Calculated properties

CaLaFeSbO6 (P1), (100) surface, ending in O over O, O and CaLaFeSb, from the bulk band edges
functional: hybrid DFT (HSE06)
electron affinity: 2.03 eV

BaCuS$_2$ScSe(130) slab (Cmcm, orthorhombic), Cu-terminated, with Ba beneath, from the bulk band edges
functional: hybrid DFT (HSE06)
electron affinity: 2.60 eV

beta-calcium tetraborate(100) slab, terminated by half a plane of CaO, with B beneath, from the bulk band edges
functional: DFT (r2SCAN)
electron affinity: -1.51 eV

manganese gallium selenide(001) slab (P$\bar{4}$2m, tetragonal), terminated by half a plane of Mn, with 2 Se beneath, from the bulk band edges
functional: hybrid DFT (HSE06)
electron affinity: 4.74 eV

cesium strontium vanadium oxide Cs$_2$SrV$_4$O$_{12}$ (P4/mmm, tetragonal), (001) facet, terminated by half a plane of Cs$_2$Sr, with 4 O beneath, from the bulk band edges
functional: hybrid DFT (HSE06)
electron affinity: 2.55 eV

lithium uranium nitride LiUN$_2$ (I4$_1$/amd, tetragonal), (001) facet, N-terminated, with LiU beneath, from the bulk band edges
functional: DFT (r2SCAN)
electron affinity: 1.49 eV

calcium indate(100) slab (Fd$\bar{3}$m, cubic), terminated by half a plane of Ca, with 2 O beneath, from the bulk band edges
functional: hybrid DFT (HSE06)
electron affinity: 2.95 eV

sodium copper chromium fluoride Na$_2$CuCrF$_7$ (Pnma, orthorhombic), (110) facet, terminated by half a plane of F, with F, F, 2 F, 2 F, Na$_4$Cu$_2$Cr$_2$, 2 F, 2 F, F, F, 2 F and F beneath, from the bulk band edges
functional: r2SCAN+U
electron affinity: 5.47 eV

zinc beryllium selenide ZnBeSe$_2$ (Cm, monoclinic), (11$\bar{3}$) facet, Se-terminated, with ZnBeSe beneath, from the bulk band edges
functional: DFT (r2SCAN)
electron affinity: 3.01 eV

Al$_2$Ba$_5$Er$_2$O$_{13}$Zr(0001) slab (P6$_3$/mmc, hexagonal), terminated by half a plane of BaO, with Al beneath, from the bulk band edges
functional: DFT (r2SCAN)
remark: 4f levels left out
electron affinity: 1.57 eV

stannite copper zinc germanium sulfide(001) slab (I$\bar{4}$2m, tetragonal), terminated by half a plane of Cu, with 2 S beneath, from the bulk band edges
functional: DFT (r2SCAN)
electron affinity: 3.98 eV

Rh2O3(II)-type indium oxide(001) slab, terminated by half a plane of O, with O and In beneath, from the bulk band edges
functional: DFT (r2SCAN)
electron affinity: 5.49 eV
experiment: In2O3 (Ia-3): electron affinity 4.5 eV

C17H9Cl2NO3Pb (P-1), (11-1) surface, ending in H (out of C2HCl) over C, 2 H, 2 C, 2 C, OH, C2Cl (out of C2HCl) and Cl, from the bulk band edges
functional: r2SCAN+rVV10
electron affinity: 4.27 eV

BaCaO₆Sn₂(100) slab (Pmn2₁), BaCaO₂ termination above O, from the bulk band edges
functional: DFT (r2SCAN)
electron affinity: 1.94 eV

rubidium tetrafluoroborate(100) slab (Pnma, orthorhombic), terminated by F (out of 3 F), with B, 2 F (out of 3 F) and F beneath, from the bulk band edges
functional: DFT (r2SCAN)
electron affinity: 1.14 eV

Ba$_2$F$_2$Mn$_2$OSe$_2$(101) slab (I4/mmm, tetragonal), Ba-terminated, with F beneath, from the bulk band edges
functional: hybrid DFT (HSE06)
electron affinity: 0.61 eV

calcium aluminum molybdenum oxide Ca$_2$AlMoO$_6$ (P2$_1$/c, monoclinic), (001) facet, terminated by 2 O, with AlMo beneath, from the bulk band edges
functional: hybrid DFT (HSE06)
electron affinity: 3.59 eV

thallium praseodymium telluride TlPrTe$_2$ (R$\bar{3}$m, rhombohedral), (10$\bar{1}$10) facet, Te-terminated, with TlPr beneath, from the bulk band edges
functional: hybrid DFT (HSE06)
remark: 4f levels left out
electron affinity: 3.40 eV

titanium gallium oxide Ti$_6$Ga$_2$O (Fm$\bar{3}$m, cubic), (110) facet, terminated by 2 Ti, with Ti$_2$Ga$_2$O beneath, from the bulk band edges
functional: DFT (r2SCAN)
electron affinity: 3.57 eV

magnesium cadmium sulfide Mg$_4$CdS$_5$ (I$\bar{4}$m2, tetragonal), (100) facet, Mg$_4$CdS$_5$-terminated, with Mg$_4$CdS$_5$ beneath, from the bulk band edges
functional: DFT (r2SCAN)
electron affinity: 3.34 eV

yttrium aluminum chloride YAl$_3$Cl$_{12}$ (P3$_1$12, trigonal), (10$\bar{1}$0) facet, terminated by 2 Cl, with 2 Cl (out of YCl$_2$), 2 Al, 2 Cl, 2 Cl, 2 Cl and Y$_2$Cl$_6$ beneath, from the bulk band edges
functional: r2SCAN+rVV10
electron affinity: 4.14 eV

sodium uranium oxide Na$_4$UO$_5$ (I4/m, tetragonal), (110) facet, Na-terminated, with O beneath, from the bulk band edges
functional: hybrid DFT (HSE06)
electron affinity: 1.25 eV

zincblende cadmium telluride(100) slab (F$\bar{4}$3m, cubic), terminated by half a plane of Cd, with Te beneath, from the bulk band edges
functional: hybrid DFT (HSE06)
electron affinity: 3.96 eV
experiment: CdTe (zinc blende, F-43m): electron affinity 4.28 eV (300 K)

yttrium silver bismuth sulfide Y$_2$Ag$_3$BiS$_6$ (C2/m, monoclinic), (20$\bar{1}$) facet, terminated by half a plane of Ag, with Ag and 3 S beneath, from the bulk band edges
functional: hybrid DFT (HSE06)
electron affinity: 2.93 eV